First-principles data

With r²SCAN, we obtain for SrTaIr (space group P4/nmm) an ab-plane electron-phonon resistivity at 300 K of 13.02 μΩ·cm, a phonon-limited electrical resistivity ρ_c at 300 K of 137.5 μΩ·cm, a total EPC strength λ of 0.245 and an electron mean free path at 300 K of 9.316 nm.
Calculations on La2RhAu (space group R3m) with r²SCAN yield an ab-plane electron-phonon resistivity at 300 K of 59.78 μΩ·cm, a phonon-limited electrical resistivity ρ_c at 300 K of 68.87 μΩ·cm, a total EPC strength λ of 0.407 and an electron mean free path at 300 K of 4.980 nm.
Calculations on LaLuP2 (space group P4/mmm) with PBEsol (remark: doubtful) yield an ab-plane electron-phonon resistivity at 300 K of 74.85 μΩ·cm, a phonon-limited electrical resistivity ρ_c at 300 K of 44.72 μΩ·cm, a total EPC strength λ of 0.128 and an electron mean free path at 300 K of 16.42 nm.
With r²SCAN, we obtain for HfNiP (space group P-6m2) an ab-plane electron-phonon resistivity at 300 K of 43.93 μΩ·cm, a phonon-limited electrical resistivity ρ_c at 300 K of 47.54 μΩ·cm, a total EPC strength λ of 0.822 and an electron mean free path at 300 K of 3.204 nm.
Calculations on Hf3TaN4 (space group P-6m2) with PBEsol yield an ab-plane electron-phonon resistivity at 300 K of 65.97 μΩ·cm, a phonon-limited electrical resistivity ρ_c at 300 K of 11.24 μΩ·cm, a total EPC strength λ of 0.454 and an electron mean free path at 300 K of 6.012 nm.
Calculations on AgPt (space group P4/nmm) (2 + 2 superlattice) with r²SCAN yield an ab-plane electron-phonon resistivity at 300 K of 8.501 μΩ·cm, a phonon-limited electrical resistivity ρ_c at 300 K of 13.24 μΩ·cm, a total EPC strength λ of 0.296 and an electron mean free path at 300 K of 12.07 nm.
Calculations on AgAl4Si (space group R-3m) with r²SCAN yield an ab-plane electron-phonon resistivity at 300 K of 13.64 μΩ·cm, a phonon-limited electrical resistivity ρ_c at 300 K of 43.67 μΩ·cm, a total EPC strength λ of 0.581 and an electron mean free path at 300 K of 8.656 nm.
Calculations on Al2NP (space group P-4m2) with PBEsol (remark: doubtful) yield an ab-plane electron-phonon resistivity at 300 K of 52.22 μΩ·cm, a phonon-limited electrical resistivity ρ_c at 300 K of 50.96 μΩ·cm, a total EPC strength λ of 0.142 and an electron mean free path at 300 K of 24.74 nm.
With PBEsol, we obtain for lutetium monotelluride (space group P4/nmm) (remark: doubtful) an ab-plane electron-phonon resistivity at 300 K of 28.96 μΩ·cm, a total EPC strength λ of 0.536 and an electron mean free path at 300 K of 4.981 nm.
Calculations on CaZn2AlSi (space group I-4m2) with r²SCAN yield an ab-plane electron-phonon resistivity at 300 K of 7.833 μΩ·cm, a phonon-limited electrical resistivity ρ_c at 300 K of 71.99 μΩ·cm, a total EPC strength λ of 0.236 and an electron mean free path at 300 K of 19.26 nm.
Calculations on NbW2Ir3 (space group P4/mmm) with r²SCAN yield an ab-plane electron-phonon resistivity at 300 K of 9.338 μΩ·cm, a phonon-limited electrical resistivity ρ_c at 300 K of 14.57 μΩ·cm, a total EPC strength λ of 0.485 and an electron mean free path at 300 K of 9.041 nm.
With r²SCAN, we obtain for HfZr2 (space group I4/mmm) an ab-plane electron-phonon resistivity at 300 K of 36.31 μΩ·cm, a phonon-limited electrical resistivity ρ_c at 300 K of 49.09 μΩ·cm, a total EPC strength λ of 1.183 and an electron mean free path at 300 K of 2.018 nm.
With r²SCAN, we obtain for BaSrAuZn (space group R3m) an ab-plane electron-phonon resistivity at 300 K of 46.55 μΩ·cm, a phonon-limited electrical resistivity ρ_c at 300 K of 48.43 μΩ·cm, a total EPC strength λ of 0.505 and an electron mean free path at 300 K of 4.800 nm.
With r²SCAN, we obtain for YZr3 (space group P63/mmc) an ab-plane electron-phonon resistivity at 300 K of 43.89 μΩ·cm, a phonon-limited electrical resistivity ρ_c at 300 K of 67.64 μΩ·cm, a total EPC strength λ of 0.420 and an electron mean free path at 300 K of 5.274 nm.
With r²SCAN, we obtain for CuNbAl2 (space group P4/mmm) an ab-plane electron-phonon resistivity at 300 K of 7.928 μΩ·cm, a phonon-limited electrical resistivity ρ_c at 300 K of 7.594 μΩ·cm, a total EPC strength λ of 0.146 and an electron mean free path at 300 K of 23.49 nm.
Calculations on vanadium phosphide (space group P-6m2) with PBEsol yield an ab-plane electron-phonon resistivity at 300 K of 35.15 μΩ·cm, a phonon-limited electrical resistivity ρ_c at 300 K of 14.10 μΩ·cm, a total EPC strength λ of 0.158 and an electron mean free path at 300 K of 13.62 nm.
With r²SCAN, we obtain for TiW2Sb (space group P42/mmc) an ab-plane electron-phonon resistivity at 300 K of 25.61 μΩ·cm, a phonon-limited electrical resistivity ρ_c at 300 K of 47.98 μΩ·cm, a total EPC strength λ of 0.532 and an electron mean free path at 300 K of 4.460 nm.
With r²SCAN, we obtain for SrAlSi (space group P4/nmm) (on the lattice of CaAlSi) an ab-plane electron-phonon resistivity at 300 K of 27.47 μΩ·cm, a phonon-limited electrical resistivity ρ_c at 300 K of 60.68 μΩ·cm, a total EPC strength λ of 0.503 and an electron mean free path at 300 K of 4.734 nm.
Calculations on ZrPd2Cu (space group I4/mmm) (on the lattice of ZrPd2Au) with PBEsol yield an ab-plane electron-phonon resistivity at 300 K of 12.79 μΩ·cm, a phonon-limited electrical resistivity ρ_c at 300 K of 14.59 μΩ·cm, a total EPC strength λ of 0.205 and an electron mean free path at 300 K of 11.56 nm.
With PBEsol, we obtain for VIr (space group I41/amd) an ab-plane electron-phonon resistivity at 300 K of 27.67 μΩ·cm, a phonon-limited electrical resistivity ρ_c at 300 K of 24.74 μΩ·cm, a total EPC strength λ of 0.548 and an electron mean free path at 300 K of 3.427 nm.
With r²SCAN, we obtain for Rh2CuAl (space group P4/mmm) an ab-plane electron-phonon resistivity at 300 K of 14.94 μΩ·cm, a phonon-limited electrical resistivity ρ_c at 300 K of 12.28 μΩ·cm, a total EPC strength λ of 0.268 and an electron mean free path at 300 K of 7.336 nm.
With r²SCAN, we obtain for TaMo2N3 (space group R32) an ab-plane electron-phonon resistivity at 300 K of 36.64 μΩ·cm, a phonon-limited electrical resistivity ρ_c at 300 K of 27.68 μΩ·cm, a total EPC strength λ of 1.134 and an electron mean free path at 300 K of 2.430 nm.
Calculations on Ba2AlAu (space group P3m1) (on the lattice of Ba2MgAu) with r²SCAN yield an ab-plane electron-phonon resistivity at 300 K of 173.5 μΩ·cm, a phonon-limited electrical resistivity ρ_c at 300 K of 170.0 μΩ·cm, a total EPC strength λ of 0.841 and an electron mean free path at 300 K of 1.812 nm.
With r²SCAN, we obtain for MoZnSb (space group I4mm) an ab-plane electron-phonon resistivity at 300 K of 60.88 μΩ·cm, a phonon-limited electrical resistivity ρ_c at 300 K of 90.32 μΩ·cm, a total EPC strength λ of 0.551 and an electron mean free path at 300 K of 2.229 nm.
Calculations on BaPdSi3 (space group I4mm) with PBEsol yield an ab-plane electron-phonon resistivity at 300 K of 17.35 μΩ·cm, a phonon-limited electrical resistivity ρ_c at 300 K of 36.52 μΩ·cm, a total EPC strength λ of 0.468 and an electron mean free path at 300 K of 7.767 nm.
Calculations on BaSr4 (space group R-3m) with r²SCAN (remark: doubtful) yield an ab-plane electron-phonon resistivity at 300 K of 64.70 μΩ·cm, a phonon-limited electrical resistivity ρ_c at 300 K of 55.20 μΩ·cm, a total EPC strength λ of 0.240 and an electron mean free path at 300 K of 8.536 nm.
Calculations on YScCTe (space group P-3m1) (on the lattice of YScCSe) with r²SCAN yield an ab-plane electron-phonon resistivity at 300 K of 27.45 μΩ·cm, a phonon-limited electrical resistivity ρ_c at 300 K of 141.6 μΩ·cm, a total EPC strength λ of 0.165 and an electron mean free path at 300 K of 14.91 nm.
With r²SCAN, we obtain for Nb4C2SiSn (space group P-6m2) an ab-plane electron-phonon resistivity at 300 K of 28.15 μΩ·cm, a phonon-limited electrical resistivity ρ_c at 300 K of 89.60 μΩ·cm, a total EPC strength λ of 0.591 and an electron mean free path at 300 K of 4.853 nm.
With r²SCAN, we obtain for PtPd5As (space group P4/mmm) an ab-plane electron-phonon resistivity at 300 K of 10.02 μΩ·cm, a phonon-limited electrical resistivity ρ_c at 300 K of 16.86 μΩ·cm, a total EPC strength λ of 0.225 and an electron mean free path at 300 K of 10.91 nm.
With r²SCAN, we obtain for Hf3MoC2Si2 (space group P3m1) an ab-plane electron-phonon resistivity at 300 K of 31.62 μΩ·cm, a phonon-limited electrical resistivity ρ_c at 300 K of 66.66 μΩ·cm, a total EPC strength λ of 0.547 and an electron mean free path at 300 K of 4.994 nm.
Calculations on NbPt3 (space group P4/mmm) with r²SCAN yield an ab-plane electron-phonon resistivity at 300 K of 9.468 μΩ·cm, a phonon-limited electrical resistivity ρ_c at 300 K of 27.91 μΩ·cm, a total EPC strength λ of 0.550 and an electron mean free path at 300 K of 6.154 nm.
With PBEsol, we obtain for HfVCN (space group P-6m2) (remark: doubtful) an ab-plane electron-phonon resistivity at 300 K of 37.62 μΩ·cm, a phonon-limited electrical resistivity ρ_c at 300 K of 39.03 μΩ·cm, a total EPC strength λ of 0.152 and an electron mean free path at 300 K of 13.46 nm.